DFT results

We ran AM05 on O4SnV (Cmmm) ([100], [001] shear strain component = +1.2%) and found that its electronic DOS in a window of about ±0.2 eV centered on the Fermi energy is 0.386 states/eV per atom, its electron spin polarization in an energy window around EF is 99.78 %, its largest local magnetic moment (spin contribution) is 0.998 Bohr magnetons, its strain-induced change in total energy is 0.641 meV/atom and its tangential stress is 1.542 GPa. We ran WC on YAu2Tl (Fm-3m) (at 1.5 GPa) and found that its electronic DOS in a window of about ±0.2 eV centered on the Fermi energy is 0.441 states/eV per atom and its ⟨vF⟩ is 8.572 10⁵ m/s. We ran DFT (PBEsol) on CrNaS4W (P2/m) and found that its electronic DOS in a window of about ±0.2 eV centered on the Fermi energy is 0.290 states/eV per atom, its electron spin polarization in an energy window around EF is -37.14 % and its largest local magnetic moment (spin contribution) is 2.372 Bohr magnetons. We ran DFT-LDA on S4TaW (P-6m2) (in the TaWSe4 lattice) and found that its electronic DOS in a window of about ±0.2 eV centered on the Fermi energy is 0.423 states/eV per atom. We ran LAK on CMo2N2Nb (Pm) (in the Ta2NbCN2 lattice) and found that its electronic DOS in a window of about ±0.2 eV centered on the Fermi energy is 0.405 states/eV per atom. We ran DFT (PBEsol) on Ge7Pb (P3m1) (+3.6% uniaxial deformation along [1-100], cell otherwise fixed) and found that its electronic DOS in a window of about ±0.2 eV centered on the Fermi energy is 0.151 states/eV per atom. We ran AM05 on PdFe2 (Fmmm) (on the lattice of MnFe2) and found that its electronic DOS in a window of about ±0.2 eV centered on the Fermi energy is 0.998 states/eV per atom, its ⟨vF⟩ is 3.966 10⁵ m/s, its electron spin polarization in an energy window around EF is 9.50 % and its largest local magnetic moment (spin contribution) is 2.249 Bohr magnetons. We ran DFT (PBEsol) on N3Ru2Ta4 (C2/m) (biaxial ε∥ = -0.75%, (001) plane) and found that its electronic DOS in a window of about ±0.2 eV centered on the Fermi energy is 0.615 states/eV per atom, its strain-induced change in total energy is 1.816 meV/atom and its mean in-plane stress σ∥ (positive = tensile) is -2.899 GPa. We ran vdW-DF-C09 on BiO4V (P-4m2) and found that its electronic DOS in a window of about ±0.2 eV centered on the Fermi energy is 0.292 states/eV per atom. When Mo7Ta (C2/m) is calculated with rev-vdW-DF2, the electronic DOS in a window of about ±0.2 eV centered on the Fermi energy is 0.564 states/eV per atom. We ran DFT (PBE) on BaS3Ta (P63/mmc) and found that its electronic DOS in a window of about ±0.2 eV centered on the Fermi energy is 0.311 states/eV per atom. We ran r2SCAN+rVV10 on B2 AlRu (+2% (001) biaxial strain, out-of-plane dimension fixed) and found that its electronic DOS in a window of about ±0.2 eV centered on the Fermi energy is 0.794 states/eV per atom and its ⟨vF⟩ is 5.566 10⁵ m/s.